Relaxed structures from a DFT study of C on N's site next to S on N's site in BN (F-43m)

They can include metastable forms and reference structures, such as a clean host or a free molecule. Learned potentials proposed many of the starting structures, and made any amorphous part.

A periodic cell (B128CN126S), relaxed in DD-r2SCAN (22.4% exact exchange):
256
Lattice="-7.1836 7.1836 7.1836 7.1836 -7.1836 7.1836 7.1836 7.1836 -7.1836" pbc="T T T"
B 5.387 7.182 -5.386
N 8.095 4.51 -4.49
N 6.284 6.288 -4.491
N 4.488 8.082 -4.489
B 3.592 3.595 -3.593
B 7.175 3.607 -3.597
B 5.383 5.386 -3.593
B 7.182 7.182 -3.594
B 5.386 8.977 -3.592
N 4.471 2.694 -2.68
N 6.284 4.507 -2.68
N 4.487 6.29 -2.694
N 4.487 9.875 -2.694
N 8.105 2.729 -2.643
B 3.585 1.8 -1.794
B 7.182 1.797 -1.779
B 10.802 1.803 -1.766
B 5.385 3.593 -1.803
B 8.986 3.617 -1.765
B 3.594 5.385 -1.803
B 7.178 5.393 -1.794
B 5.391 7.183 -1.802
B 3.592 8.979 -1.801
N 4.476 0.896 -0.884
N 8.083 0.896 -0.888
N 11.684 0.901 -0.886
N 2.688 2.692 -0.896
N 6.284 2.694 -0.894
N 9.888 2.7 -0.881
N 4.489 4.489 -0.898
N 8.082 4.502 -0.884
N 2.697 6.281 -0.906
N 6.286 6.29 -0.896
N 4.498 8.082 -0.907
N 2.697 9.879 -0.906
B 0 0.003 -0.001
B 3.585 0.002 0.006
B 7.18 -0.004 0.009
B 10.778 0.001 0.008
B 1.794 1.796 0
B 5.385 1.795 0.002
B 8.983 1.798 0.009
B 0 3.588 -0.001
B 3.594 3.586 -0.005
B 7.183 3.593 0.002
B 1.8 5.362 -0.026
B 5.392 5.384 -0.005
B 3.616 7.179 -0.026
B 1.795 8.989 -0.023
N 0.903 9.914 0.847
N 0.898 -0.892 0.895
N 4.487 -0.897 0.902
N 8.079 -0.899 0.902
N 11.669 -0.892 0.898
N -0.896 0.9 0.901
N 2.69 0.9 0.901
N 6.284 0.897 0.9
N 9.877 0.899 0.902
N 0.896 2.694 0.899
N 4.49 2.692 0.898
N 8.081 2.694 0.9
N -0.9 4.487 0.899
N 2.698 4.48 0.893
N 6.287 4.488 0.898
N 0.904 6.252 0.867
N 4.498 6.28 0.893
N 2.726 8.074 0.867
B 1.921 7.057 1.681
B -0.131 9.109 1.653
B 3.592 -1.789 1.797
B 7.183 -1.796 1.8
B 10.767 -1.789 1.801
B 1.794 0.002 1.795
B 5.387 0.001 1.797
B 8.976 0.002 1.8
B -0.001 1.794 1.798
B 3.591 1.795 1.795
B 7.183 1.795 1.797
B 10.775 1.795 1.8
B -1.8 3.588 1.799
B 1.797 3.585 1.793
B 5.394 3.585 1.794
B 8.977 3.592 1.797
B -0.005 5.37 1.796
B 3.62 5.359 1.791
B 7.183 5.387 1.795
B 5.393 7.181 1.793
B 3.608 8.983 1.796
B 1.789 10.801 1.792
B -0.004 12.574 1.791
N 4.499 -2.682 2.696
N 8.08 -2.693 2.695
N 11.647 -2.669 2.693
N 2.697 -0.891 2.694
N 6.287 -0.895 2.695
N 9.868 -0.89 2.695
N 0.896 0.899 2.693
N 4.489 0.9 2.693
N 8.079 0.9 2.695
N -0.9 2.693 2.695
N 2.692 2.693 2.693
N 6.287 2.692 2.693
N 9.873 2.691 2.695
N 0.896 4.485 2.695
N 4.501 4.478 2.692
N 8.078 4.489 2.693
N 2.731 6.247 2.688
N -0.934 6.252 2.703
N 6.285 6.286 2.693
S 0.89 8.088 2.684
N 4.493 8.082 2.695
C -0.927 9.905 2.693
N 2.726 9.913 2.703
B 3.616 -3.562 3.599
B 7.185 -3.591 3.592
B 1.797 -1.787 3.59
B 5.392 -1.788 3.592
B 8.978 -1.795 3.592
B 3.59 0.003 3.59
B 7.182 0.003 3.592
B 10.773 0 3.592
B 1.792 1.794 3.59
B 5.386 1.797 3.59
B 8.976 1.796 3.592
B -0.006 3.585 3.596
B 3.593 3.586 3.59
B 7.182 3.593 3.59
B 10.767 3.586 3.592
B -1.827 5.363 3.599
B 1.797 5.367 3.595
B 5.392 5.386 3.59
B 8.975 5.388 3.59
B 3.611 7.182 3.595
B -1.813 8.987 3.587
B -0.131 7.064 3.721
B 1.914 9.109 3.721
N 4.499 -4.483 4.497
N 2.701 -2.682 4.498
N 6.287 -2.692 4.489
N 9.872 -2.693 4.489
N 0.897 -0.894 4.49
N 4.49 -0.894 4.489
N 8.079 -0.897 4.489
N -0.898 0.898 4.487
N 2.688 0.899 4.485
N 6.283 0.9 4.488
N 9.875 0.899 4.489
N 0.893 2.692 4.489
N 4.485 2.694 4.486
N 8.078 2.696 4.488
N -0.906 4.479 4.497
N 2.692 4.486 4.49
N 6.284 4.493 4.486
N 9.873 4.488 4.489
N -2.707 6.277 4.498
N 0.89 6.252 4.523
N 4.492 6.286 4.49
N -0.934 8.057 4.541
N 2.727 8.088 4.523
B 7.185 -5.386 5.388
B 5.393 -3.587 5.393
B 8.979 -3.596 5.382
B 3.593 -1.789 5.391
B 7.183 -1.798 5.382
B 1.791 0.001 5.386
B 5.381 0.002 5.382
B 8.979 -0.001 5.382
B -0.003 1.793 5.388
B 3.581 1.796 5.38
B 7.177 1.802 5.383
B -1.802 3.585 5.393
B 1.791 3.585 5.39
B 5.381 3.597 5.383
B 8.976 3.597 5.382
B -3.6 5.385 5.391
B -0.008 5.36 5.417
B 3.591 5.387 5.39
B 7.183 5.397 5.38
B -1.822 7.176 5.419
B 1.796 7.182 5.41
B 5.393 7.187 5.39
N 8.08 -6.283 6.285
N 6.288 -4.489 6.288
N 4.492 -2.691 6.289
N 8.08 -2.704 6.276
N 2.69 -0.895 6.286
N 6.283 -0.902 6.278
N 0.894 0.898 6.285
N 4.473 0.898 6.27
N 8.08 0.899 6.279
N -0.9 2.691 6.288
N 2.684 2.694 6.279
N 6.276 2.702 6.274
N -2.698 4.487 6.289
N 0.894 4.478 6.297
N 4.484 4.494 6.28
N 8.08 4.505 6.27
N -4.494 6.288 6.286
N -0.906 6.274 6.302
N 2.693 6.285 6.29
N 6.285 6.295 6.279
B 5.394 -5.387 7.192
B 3.596 -3.588 7.193
B 1.793 -1.79 7.189
B 5.384 -1.795 7.183
B -0.002 0.001 7.184
B 3.583 0.002 7.18
B 7.173 -0.001 7.161
B -1.794 1.795 7.183
B 1.792 1.794 7.183
B 5.353 1.803 7.16
B -3.594 3.594 7.183
B -0.002 3.584 7.192
B 3.582 3.592 7.18
B 7.175 3.625 7.16
B -5.391 5.396 7.18
B -1.801 5.383 7.193
B 1.794 5.384 7.191
B 5.387 5.396 7.18
N 6.248 0.891 8.03
N 4.492 -4.489 8.087
N 2.692 -2.693 8.085
N 0.895 -0.895 8.084
N 4.482 -0.901 8.079
N -0.899 0.899 8.083
N 2.686 0.897 8.079
N -2.693 2.695 8.083
N 0.895 2.691 8.085
N 4.463 2.7 8.061
N -4.488 4.496 8.079
N -0.9 4.486 8.087
N 2.687 4.493 8.081
N 6.279 4.515 8.061
B 3.583 -1.797 8.981
B 1.792 0.001 8.979
B 5.361 0.005 8.976
B 0 1.796 8.981
B 3.588 1.799 8.975
B -1.793 3.594 8.983
B 1.796 3.591 8.981
B 5.366 3.612 8.981
N 4.477 -2.705 9.88
N 2.686 -0.902 9.877
N 0.896 0.899 9.877
N 4.468 0.883 9.877
N -0.898 2.695 9.879
N 2.691 2.695 9.877
B 0.001 0.003 10.773
B 3.582 -0.003 10.773
B -1.79 1.8 10.779
B 1.797 1.797 10.773
N 0.896 -0.893 11.669
N -0.898 0.901 11.673
N 2.689 0.897 11.674
N 0.897 2.693 11.671
B 1.794 0.003 12.569

A periodic cell (B128CN126S, charge +1, net moment 1 μB), relaxed in r2SCAN:
256
Lattice="-7.2192 7.2192 7.2192 7.2192 -7.2192 7.2192 7.2192 7.2192 -7.2192" pbc="T T T"
B 7.221 5.423 -5.413
B 5.416 7.221 -5.412
N 8.135 4.532 -4.508
N 6.317 6.317 -4.512
N 4.512 8.12 -4.512
B 7.226 3.643 -3.594
B 5.422 5.416 -3.606
B 3.612 7.217 -3.612
B 5.414 9.022 -3.609
N 4.493 2.703 -2.687
N 6.32 4.53 -2.687
N 4.514 6.315 -2.711
N 4.509 9.923 -2.708
N 8.146 2.746 -2.647
B 3.598 1.803 -1.795
B 7.216 1.807 -1.776
B 10.855 1.816 -1.774
B 5.413 3.61 -1.802
B 9.035 3.642 -1.765
B 3.615 5.408 -1.813
B 7.22 5.425 -1.795
B 5.421 7.218 -1.81
B 3.612 9.022 -1.813
N 4.496 0.898 -0.884
N 8.122 0.901 -0.891
N 11.74 0.905 -0.891
N 2.701 2.704 -0.898
N 6.315 2.708 -0.895
N 9.937 2.715 -0.884
N 4.513 4.51 -0.902
N 8.125 4.527 -0.884
N 2.712 6.311 -0.914
N 6.319 6.322 -0.898
N 4.52 8.12 -0.913
N 2.709 9.927 -0.912
B -0.001 0.004 0
B 3.599 -0.001 0.01
B 7.214 -0.005 0.012
B 10.829 0.005 0.004
B 1.801 1.804 0.003
B 5.409 1.802 0.007
B 9.028 1.809 0.012
B 0 3.606 -0.001
B 3.611 3.602 -0.003
B 7.22 3.613 0.007
B 1.81 5.387 -0.029
B 5.42 5.412 -0.003
B 3.636 7.212 -0.029
B 1.809 9.029 -0.034
B 3.607 10.829 0
N 0.902 9.962 0.848
N 0.9 -0.9 0.901
N 4.508 -0.903 0.908
N 8.121 -0.905 0.906
N 11.73 -0.902 0.901
N -0.901 0.903 0.906
N 2.701 0.903 0.907
N 6.315 0.901 0.906
N 9.927 0.902 0.906
N 0.9 2.707 0.905
N 4.511 2.705 0.904
N 8.122 2.707 0.906
N -0.904 4.511 0.904
N 2.71 4.505 0.897
N 6.318 4.512 0.904
N 0.906 6.288 0.869
N 4.518 6.313 0.897
N 2.734 8.117 0.869
B -0.143 9.165 1.611
B 1.921 7.102 1.675
B 3.61 -1.798 1.808
B 7.218 -1.807 1.809
B 1.803 0.003 1.807
B 5.412 0 1.808
B 9.023 0 1.806
B -0.001 1.804 1.808
B 3.607 1.804 1.805
B 7.219 1.804 1.806
B 10.83 1.805 1.809
B -1.808 3.606 1.809
B 1.804 3.603 1.802
B 5.418 3.604 1.803
B 9.023 3.61 1.808
B -0.006 5.395 1.805
B 3.633 5.39 1.794
B 7.219 5.416 1.805
B 5.419 7.218 1.802
B 3.627 9.029 1.805
B 1.803 10.858 1.804
N 4.521 -2.696 2.711
N 8.122 -2.709 2.708
N 2.71 -0.896 2.709
N 6.319 -0.9 2.708
N 9.929 -0.906 2.707
N 0.9 0.903 2.708
N 4.511 0.904 2.707
N 8.122 0.9 2.707
N -0.904 2.707 2.71
N 2.704 2.708 2.706
N 6.317 2.706 2.705
N 9.923 2.704 2.708
N 0.898 4.51 2.708
N 4.517 4.506 2.704
N 8.119 4.512 2.707
N -0.941 6.286 2.717
N 2.729 6.294 2.701
N 6.315 6.319 2.706
S 0.873 8.15 2.706
N 4.513 8.124 2.708
N 2.737 9.964 2.717
N -2.702 11.725 2.709
C -0.899 9.922 2.758
B 3.636 -3.577 3.62
B 7.22 -3.61 3.61
B 1.811 -1.791 3.613
B 5.42 -1.798 3.61
B 9.025 -1.809 3.608
B 0.001 0.002 3.611
B 3.609 0.004 3.608
B 7.22 0 3.606
B 1.801 1.804 3.608
B 5.412 1.806 3.604
B 9.023 1.803 3.606
B -0.007 3.603 3.614
B 3.607 3.607 3.605
B 7.217 3.611 3.604
B 10.821 3.603 3.61
B -1.838 5.387 3.62
B 1.8 5.397 3.611
B 5.416 5.415 3.605
B 9.019 5.414 3.608
B 3.626 7.223 3.611
B -1.839 9.016 3.625
B -3.612 10.82 3.613
B -0.14 7.099 3.741
B 1.924 9.163 3.741
N 4.521 -4.504 4.521
N 2.716 -2.693 4.523
N 6.319 -2.706 4.512
N 9.927 -2.711 4.508
N 0.904 -0.897 4.516
N 4.513 -0.898 4.511
N 8.123 -0.904 4.508
N -0.901 0.902 4.511
N 2.702 0.905 4.508
N 6.315 0.903 4.507
N 9.927 0.9 4.508
N 0.898 2.707 4.512
N 4.506 2.71 4.505
N 8.119 2.708 4.507
N -0.912 4.502 4.521
N 2.703 4.512 4.51
N 6.313 4.517 4.505
N 9.921 4.509 4.511
N -2.723 6.307 4.523
N 0.891 6.288 4.544
N 4.51 6.32 4.51
N 2.735 8.132 4.544
N -0.942 8.096 4.572
B 7.22 -5.414 5.416
B 5.421 -3.604 5.421
B 9.024 -3.617 5.409
B 3.614 -1.795 5.42
B 7.22 -1.809 5.406
B 1.803 0.004 5.415
B 5.41 0.001 5.404
B 9.027 -0.005 5.402
B -0.002 1.803 5.416
B 3.598 1.806 5.402
B 7.215 1.808 5.399
B -1.812 3.602 5.421
B 1.797 3.606 5.414
B 5.407 3.616 5.398
B 9.022 3.613 5.404
B -3.621 5.409 5.42
B -0.013 5.387 5.445
B 3.604 5.418 5.41
B 7.216 5.424 5.402
B 1.802 7.221 5.437
B 5.417 7.225 5.414
B -1.839 7.207 5.454
N 8.118 -6.316 6.318
N 6.319 -4.511 6.321
N 4.515 -2.702 6.322
N 8.122 -2.717 6.306
N 2.706 -0.897 6.32
N 6.315 -0.905 6.307
N 0.9 0.905 6.318
N 4.497 0.904 6.299
N 8.121 0.902 6.305
N -0.905 2.704 6.321
N 2.7 2.709 6.311
N 6.307 2.716 6.297
N -2.713 4.507 6.322
N 0.898 4.502 6.328
N 4.506 4.517 6.309
N 8.119 4.526 6.299
N -4.519 6.317 6.32
N -0.912 6.305 6.336
N 2.705 6.318 6.32
N 6.314 6.323 6.311
B 5.421 -5.412 7.228
B 3.616 -3.603 7.232
B 1.804 -1.796 7.229
B 5.413 -1.804 7.219
B 0 0.003 7.222
B 3.601 0.002 7.216
B 7.213 -0.006 7.185
B -1.802 1.803 7.219
B 1.8 1.804 7.22
B 5.38 1.81 7.174
B -0.003 3.602 7.228
B 3.592 3.617 7.203
B 7.213 3.643 7.174
B -5.418 5.422 7.216
B -1.812 5.407 7.231
B 1.799 5.413 7.224
B 5.406 5.43 7.203
N 4.515 -4.511 8.128
N 2.707 -2.704 8.127
N 0.901 -0.897 8.127
N 4.506 -0.902 8.12
N -0.904 0.904 8.124
N 2.703 0.904 8.12
N 6.28 0.901 8.067
N -2.708 2.708 8.123
N 0.901 2.705 8.125
N 4.499 2.709 8.103
N -4.513 4.517 8.12
N -0.904 4.508 8.128
N 2.705 4.512 8.121
N 6.314 4.524 8.103
B 3.601 -1.807 9.027
B 1.801 0.001 9.026
B 5.384 0 9.024
B -0.001 1.804 9.027
B 3.6 1.802 9.025
B -1.802 3.612 9.028
B 1.802 3.607 9.026
B 5.374 3.649 8.955
B 3.602 5.421 9.015
N 4.499 -2.717 9.93
N 2.699 -0.906 9.928
N 0.9 0.904 9.927
N 4.491 0.888 9.93
N -0.903 2.708 9.929
N 2.706 2.706 9.926
B -0.001 0.003 10.827
B 3.595 -0.008 10.833
B -1.799 1.811 10.833
B 1.802 1.802 10.83
N 0.898 -0.898 11.727
N -0.904 0.905 11.732
N 2.7 0.9 11.735
N 0.902 2.705 11.73
B 1.8 0.001 12.635

A periodic cell (B128CN126S), relaxed in r2SCAN:
256
Lattice="-7.2192 7.2192 7.2192 7.2192 -7.2192 7.2192 7.2192 7.2192 -7.2192" pbc="T T T"
B 5.413 7.218 -5.413
N 8.135 4.532 -4.513
N 6.315 6.319 -4.513
N 4.51 8.122 -4.511
B 3.61 3.613 -3.611
B 7.209 3.624 -3.616
B 5.409 5.413 -3.611
B 7.217 7.217 -3.612
B 5.412 9.021 -3.609
N 4.493 2.708 -2.693
N 8.145 2.742 -2.656
N 6.315 4.529 -2.693
N 4.51 6.321 -2.708
N 4.509 9.924 -2.708
B 3.603 1.809 -1.804
B 7.217 1.805 -1.788
B 10.855 1.812 -1.775
B 5.412 3.611 -1.812
B 9.03 3.634 -1.774
B 3.611 5.411 -1.811
B 7.214 5.419 -1.804
B 5.418 7.218 -1.811
B 3.61 9.024 -1.81
N 4.499 0.9 -0.889
N 8.123 0.9 -0.893
N 11.742 0.905 -0.891
N 2.701 2.706 -0.9
N 6.316 2.707 -0.899
N 9.937 2.714 -0.886
N 4.511 4.511 -0.902
N 8.122 4.524 -0.889
N 2.71 6.312 -0.911
N 6.317 6.321 -0.9
N 4.52 8.121 -0.912
N 2.71 9.928 -0.91
B 0 0.003 -0.001
B 3.603 0.002 0.005
B 7.216 -0.005 0.009
B 10.831 0.001 0.008
B 1.803 1.805 0
B 5.412 1.804 0.002
B 9.027 1.807 0.009
B 0 3.606 -0.001
B 3.612 3.604 -0.005
B 7.219 3.611 0.002
B 1.808 5.389 -0.025
B 5.419 5.411 -0.005
B 3.634 7.214 -0.025
B 1.804 9.034 -0.022
N 0.902 -0.896 0.899
N 4.51 -0.901 0.906
N 8.119 -0.903 0.906
N 11.727 -0.896 0.902
N -0.901 0.904 0.905
N 2.703 0.904 0.905
N 6.316 0.902 0.905
N 9.926 0.904 0.906
N 0.901 2.707 0.904
N 4.513 2.705 0.902
N 8.121 2.707 0.905
N -0.905 4.51 0.904
N 2.712 4.502 0.897
N 6.318 4.51 0.902
N 0.909 6.283 0.871
N 4.521 6.311 0.897
N 2.74 8.114 0.871
N 0.908 9.963 0.851
B 1.929 7.093 1.691
B -0.132 9.155 1.664
B 3.61 -1.797 1.806
B 7.219 -1.805 1.809
B 10.821 -1.798 1.81
B 1.803 0.002 1.804
B 5.413 0.001 1.806
B 9.021 0.002 1.809
B -0.001 1.803 1.806
B 3.609 1.804 1.804
B 7.219 1.804 1.806
B 10.828 1.804 1.809
B -1.809 3.605 1.808
B 1.806 3.603 1.802
B 5.42 3.603 1.803
B 9.021 3.609 1.806
B -0.005 5.396 1.805
B 3.637 5.385 1.799
B 7.219 5.414 1.804
B 5.42 7.217 1.802
B 3.626 9.028 1.805
B 1.798 10.855 1.801
B -0.004 12.636 1.8
N 4.522 -2.695 2.709
N 8.12 -2.707 2.708
N 11.705 -2.682 2.706
N 2.71 -0.895 2.707
N 6.318 -0.899 2.708
N 9.917 -0.895 2.708
N 0.9 0.903 2.706
N 4.511 0.904 2.707
N 8.119 0.904 2.708
N -0.905 2.706 2.709
N 2.705 2.706 2.706
N 6.318 2.705 2.706
N 9.922 2.705 2.708
N 0.9 4.507 2.709
N 4.523 4.5 2.705
N 8.118 4.511 2.707
N -0.939 6.283 2.717
N 2.745 6.278 2.701
N 6.316 6.317 2.706
S 0.894 8.128 2.697
N 4.515 8.122 2.709
C -0.932 9.954 2.706
N 2.739 9.962 2.717
B 3.633 -3.58 3.617
B 7.22 -3.609 3.61
B 1.806 -1.796 3.607
B 5.419 -1.797 3.61
B 9.022 -1.804 3.61
B 3.608 0.003 3.607
B 7.218 0.003 3.61
B 10.826 0 3.61
B 1.801 1.803 3.608
B 5.412 1.806 3.608
B 9.02 1.805 3.61
B -0.006 3.602 3.614
B 3.61 3.604 3.608
B 7.217 3.61 3.608
B 10.82 3.604 3.61
B -1.835 5.389 3.617
B 1.805 5.393 3.613
B 5.419 5.412 3.608
B 9.02 5.415 3.607
B 3.63 7.217 3.613
B -1.821 9.033 3.603
B -0.13 7.101 3.738
B 1.922 9.153 3.738
N 4.521 -4.505 4.52
N 2.715 -2.695 4.52
N 6.318 -2.705 4.512
N 9.921 -2.706 4.512
N 0.901 -0.899 4.512
N 4.512 -0.899 4.511
N 8.119 -0.901 4.511
N -0.903 0.902 4.51
N 2.701 0.903 4.507
N 6.314 0.904 4.51
N 9.924 0.904 4.511
N 0.898 2.706 4.511
N 4.507 2.708 4.508
N 8.118 2.709 4.51
N -0.911 4.501 4.52
N 2.705 4.508 4.512
N 6.315 4.515 4.508
N 9.921 4.511 4.511
N -2.721 6.308 4.52
N 0.894 6.283 4.546
N 4.515 6.317 4.512
N 2.74 8.128 4.546
N -0.938 8.097 4.563
B 7.221 -5.413 5.414
B 5.42 -3.605 5.419
B 9.024 -3.614 5.409
B 3.611 -1.798 5.418
B 7.218 -1.806 5.409
B 1.8 0 5.412
B 5.408 0.002 5.409
B 9.023 -0.001 5.409
B -0.003 1.802 5.414
B 3.599 1.805 5.407
B 7.212 1.811 5.41
B -1.811 3.603 5.419
B 1.8 3.603 5.417
B 5.408 3.615 5.409
B 9.02 3.615 5.409
B -3.618 5.412 5.418
B -0.008 5.387 5.444
B 3.609 5.414 5.416
B 7.218 5.424 5.407
B -1.831 7.212 5.445
B 1.805 7.217 5.438
B 5.42 7.223 5.417
N 8.12 -6.314 6.316
N 6.319 -4.511 6.32
N 4.514 -2.704 6.321
N 8.121 -2.717 6.307
N 2.704 -0.9 6.317
N 6.314 -0.906 6.309
N 0.898 0.902 6.316
N 4.495 0.903 6.301
N 8.119 0.903 6.31
N -0.905 2.704 6.32
N 2.697 2.707 6.31
N 6.307 2.716 6.305
N -2.711 4.509 6.321
N 0.898 4.5 6.328
N 4.506 4.517 6.311
N 8.12 4.528 6.301
N -4.516 6.319 6.317
N -0.91 6.305 6.334
N 2.706 6.316 6.321
N 6.316 6.326 6.31
B 5.421 -5.414 7.227
B 3.613 -3.606 7.229
B 1.802 -1.799 7.225
B 5.411 -1.804 7.219
B -0.002 0.001 7.219
B 3.6 0.002 7.215
B 7.208 0 7.197
B -1.803 1.803 7.218
B 1.8 1.803 7.218
B 5.38 1.812 7.195
B -3.612 3.612 7.219
B -0.002 3.602 7.227
B 3.6 3.609 7.215
B 7.211 3.643 7.195
B -5.418 5.423 7.215
B -1.81 5.409 7.229
B 1.803 5.411 7.227
B 5.414 5.423 7.215
N 4.514 -4.512 8.127
N 2.705 -2.706 8.125
N 0.899 -0.9 8.124
N 4.504 -0.905 8.119
N -0.903 0.903 8.123
N 2.699 0.901 8.118
N 6.279 0.896 8.07
N -2.706 2.708 8.123
N 0.899 2.704 8.125
N 4.485 2.713 8.101
N -4.51 4.519 8.119
N -0.904 4.509 8.127
N 2.7 4.515 8.121
N 6.31 4.538 8.101
B 3.601 -1.806 9.025
B 1.801 0.001 9.023
B 5.387 0.005 9.02
B 0 1.804 9.026
B 3.606 1.808 9.019
B -1.802 3.612 9.027
B 1.805 3.609 9.026
B 5.394 3.629 9.026
N 4.499 -2.718 9.929
N 2.699 -0.907 9.926
N 0.9 0.903 9.926
N 4.49 0.888 9.926
N -0.903 2.708 9.928
N 2.704 2.708 9.925
B 0.001 0.003 10.827
B 3.6 -0.002 10.826
B -1.799 1.809 10.833
B 1.806 1.806 10.827
N 0.9 -0.898 11.726
N -0.902 0.906 11.73
N 2.702 0.902 11.731
N 0.901 2.706 11.729
B 1.803 0.003 12.631
